Si: silicon with 2 Pd and 1 H added, in charge state +1, structure 4565ec
functional: r2SCAN meta-GGA
E − E_start: -0.33 eV